DFT results

## ordered W₀.₇₅Mo₀.₂₅ (100) surface [P4/nmm], film thickness 9.4 Å
EAM (force field) results
surface energy γ: 2.86 J m-2

## ordered TiTa₀.₇₅Nb₀.₂₅C₂ [P-1]
r2SCAN+rVV10 results
DOS near E_F (about ±0.4 eV): 0.289 states/eV per atom

## Rb₂NiSb₂, thin (100)-oriented layer, about 7 Å thick, orientation given in the ordered crystal's axes, with bismuth in place of the outermost antimony
HSE12 results
theoretical min. direct gap: 1.557 eV

## orthorhombic perovskite KNbO₃, Ge dopant on a Nb site, substitution level 1/8
MS0 results
remark: doubtful: it includes the strain energy of another functional's geometry
substitution energy: 7.08 eV

## YScInN3 [P4/nmm], (100) surface, 5.0 Å film
GGA-PBEsol results
work function Φ: 3.81 eV

## SnGe₅SSe₅ [Pm]
SCAN+rVV10 results
theoretical bandgap energy: 0.15 eV

## Si₆CGe₅ [C2], Al dopant on a Si site (site 2 of 3), substitution level 1/24
GGA-PBEsol results
theoretical energy separation between the highest filled and lowest empty states: 0.000 eV

## ScInGaN3 [P3m1], Zr substituting for Sc (site 2 of 2), 1 in 6
HISS results
remark: doubtful
net μ_spin per cell: 0.500 μ_B
largest on-site spin moment: 0.076 μ_B

## HfZrW2C4 [C2/m], neutral Hf vacancy, 32-atom cell, from the pure elements
GGA-PBEsol results
remark: doubtful: it relaxed to a cell whose proportions differ from the given one's by over 8%
defect formation energy: 4.98 eV

## NaO (110) surface [Cmce], film thickness 4.3 Å
r²SCAN results
surface energy γ: 0.61 J m-2

## ZrTi₂N₂O₃ [C2/m], C dopant on a N site (next to 4 Ti), substitution level 1/12
HSE results
lattice parameter a: 10.16 angstrom
b: 3.920 angstrom
lattice constant c: 9.943 angstrom
⟨d⟩ from the doped site to its 4 NNs: 2.106 angstrom
relative change in mean atomic volume: 0.373 %

## V₂Mo₂Al₃ [R-3m], W dopant on a Mo site, substitution level 1/8
HSE results
substitution energy: 0.33 eV

## MoIr, (110) film, about 10 Å thick ({100} on the underlying cubic axes), with Rh for the outermost Ir
HSEsol results
work function Φ: 4.44 eV

## ZrTiN [C2/m], (010) surface, 4.7 Å film
GGA-PBEsol results
work function Φ: 3.20 eV

## Cs2GeBr6 [Fm-3m]
GW (G0W0 from r2SCAN) results
theoretical bandgap energy: 3.44 eV

## FeCoPtNi [I-4m2], neutral Ni on the Pt site, periodic cell with 32 atoms
r²SCAN results
average displacement of first-nearest-neighbor atoms away from the defect site: -0.052 angstrom
greatest distance moved by any host atom: 0.060 angstrom